First-principles data

r2SCAN+rVV10 predicts that an N atom (in C10H18HfNO; bonded to 2 C and Hf) of the adsorbed product of the step O-Hf(C5H5)(NMe2)2* + iPrOH → O-Hf(C5H5)(NMe2)(OiPr)* + HNMe2 (earlier: HfCp(NMe2)3 binds at O-H and loses NMe2 as HNMe2) on α-cristobalite SiO2(101) with 4.9 single silanols per nm² (coverage 0.61 per nm²) (remark: the product may have lower forms) has a bond length N-C of 1.45 Å, a bond length N-Hf of 2.03 Å and a height above the adsorbate-free surface's top heavy atom of 2.0 Å.
r2SCAN+rVV10 predicts that a C atom (bonded to 2 H, N and C; one of 4 alike) of intact adsorbed Zr(NEtMe)4 on bare α-Al2O3(0001) (coverage 0.73 per nm²) has a shortest bond length C-H of 1.09 Å, a longest bond length C-H of 1.10 Å, a bond length C-N of 1.49 Å, a bond length C-C of 1.52 Å and a height above the adsorbate-free surface's top heavy atom of 2.7 Å.